DFT results

Q: What does r²SCAN+U give for FeVSbO6 (space group P42nm)?
A: The ΔV/V0 on Li insertion is 12.9 %, the average Li intercalation voltage is 2.31 V, the energy above competing phases after full Li insertion is 77 meV/atom and the mean binding energy of lithium atoms in the host's interstices is 2.31 eV.

Task: estimate the r²SCAN result for Lu1 O3 Pr1 (space group #62).
Answer: volume per atom 14.5 Å³ per atom

Q: What does r²SCAN give for thallium(I) metaphosphate (space group #114)?
A: The volume per atom is 16.1 Å³ per atom.

Q: What does HSE06 give for calcium monoaluminate (space group #11)?
A: The calculated smallest valence-to-conduction band separation at the same k-point is 6.95 eV.

Q: What does r²SCAN give for the (110) surface of BaRu2O8 (space group C2/m) (remark: on (110), nearest to O)?
A: The r²SCAN barrier height Eb for dissociative chemisorption of gaseous H2 is 0.6 eV and the r2SCAN transition-state energy for H2 dissociation is 0.60 eV.

Task: estimate the r²SCAN+DMFT at 1000 K result for Cr1 Ir1 O4 (space group #65) (double counting: following, kelvin: 1000).
Answer: magnetic-ion PDOS normalized to the total DOS at the poorer DMFT gap edge (0 when the gap is absent or determined by a wide band) 0.00 %

Q: What does r²SCANh give for Bi7 In9 O24 (space group #1) (without spin polarization)?
A: The calculated density is 8.74 g/cc.

Q: What does r²SCAN+rVV10 give for Cr7 O24 P6 (space group #2)?
A: The bulk modulus K is 147 GPa.

Q: What does r²SCAN give for the (131) facet of B1 Fe1 Si1 (space group #63) (remark: on (131), next to Fe)?
A: The r2SCAN transition-state energy for H2 dissociation is 0.13 eV.

Task: estimate the LDA result for Ni2 Si3 (space group #194).
Answer: bulk modulus K 183 GPa

Task: estimate the RPBE result for the (112) facet of tetrapalladium sulfide (space group #114).
Answer: specific surface energy 0.74 J m-2

Task: estimate the r²SCAN result for Al2 Mg1 Si2 (space group #164).
Answer: volume per atom 19.1 Å³ per atom

Task: estimate the r²SCAN+rVV10 result for the (01-12) facet of Cu3 Mg2 Rh1 (space group #166).
Answer: workfunction 4.13 eV

Task: estimate the r²SCAN result for F3 Ge1 (space group #225).
Answer: enthalpy of formation -2.40 eV atom⁻¹

Q: What does r²SCAN give for Sb2 Sc5 Si2 (space group #64)?
A: The volume per atom is 21.5 Å³ per atom.

Task: estimate the the study of doping limits (r²SCAN, against HSE06's band edges) result for N-melilite (Y2Si3O3N4).
Answer: n-type doping limit (E_CBM − EF) 1.18 eV and EF − EV at the p-type doping limit 1.95 eV

Q: What does r²SCAN+rVV10 give for Mn2 Ni1 (space group #139)?
A: The enthalpy of formation is -0.19 eV atom⁻¹.

Task: estimate the r²SCAN result for Mn1 Na2 O2 (space group #15).
Answer: bulk modulus K 67 GPa

Task: estimate the the study of adsorption in the RPA (on RPBE's orbitals and structures) result for the (0001) facet of hexagonal Pd2Ge (space group #189) (sites: 2).
Answer: ΔE_RPA(top − best non-top site) for CO -0.19 eV

Task: estimate the r²SCAN result for B1 Dy5 O13 Si2 (space group #11).
Answer: calculated density 7.33 g/cc and ΔE vs. competing phases 4 meV/atom

Task: estimate the r²SCAN+U result for FeZrF6 (space group P-1).
Answer: largest atomic magnetic moment 3.48 μB, net magnetization 0.00 T and energy of the lowest non-ferromagnetic order relative to the ferromagnetic state -1 meV per magnetic atom

Task: estimate the r²SCAN result for Cu1 Sb4 Y2 (space group #115).
Answer: volume per atom 25.3 Å³ per atom

Q: What does r²SCAN+rVV10 give for the (110) facet of Ag1 Li1 O1 (space group #139)?
A: The semilocal EA is 2.90 eV and the semilocal ionization energy is 4.39 eV.

Task: estimate the r²SCAN result for K4Au8Ga (space group C2/m).
Answer: bulk modulus K 56 GPa